DFT results

PBEsol predicts that IrSi (Pnma, No. 62) (structure type MnP, lattice parameters b < a < c, [010] tensile test under uniaxial stress conditions) (remark: the same calculation in r2SCAN missed its lab check; in r2SCAN an instability sets in before the peak) has an ideal tensile strength (ITS, first local maximum in true stress) of 19.8 GPa.
r²SCAN+rVV10 gives the band of the O-H stretch of OH bonded to Si (mixed with the O-H stretch of weakly hydrogen-bonded OH bonded to Si; the lower in wavenumber of 2 such; one mode per cell) at the reacting site before the step La-O-H* + HfCl4 → La-O-HfCl3* + HCl (earlier: LaCp3 binds at O-H and loses Cp as CpH, then H2O replaces the grafted group's Cp with OH, releasing CpH (twice)) on Q³ α-cristobalite SiO2(101) surface (4.9 SiOH nm⁻²) (cell area 1.6 nm²) (remark: such values missed their lab check in r2SCAN+rVV10; other bonds also changed, which the equation doesn't show; rough for a hydrogen-bonded group) a fundamental frequency in the Morse oscillator model of 3572 cm⁻¹.
PBEsol predicts that a 4-atom Re cluster on Ta(110) (unreacted with the surface) (remark: the same calculation in r2SCAN+rVV10 missed its lab check) has a heaped or upright minus flat-lying energy difference of 2.19 eV.
r²SCAN+rVV10 with HSE06 band edges + a hydrogenic model with r²SCAN's band mass gives Bi on Pb's site in galena (PbS) (Fm-3m) (in the growth that favours it most, with chemical potentials relative to the elements of 0 eV for Bi and -0.58 eV for Pb) (remark: not checked against measurements) an energy of formation for net charge 0 with the electron chemical potential at the VBM of 0.42 eV.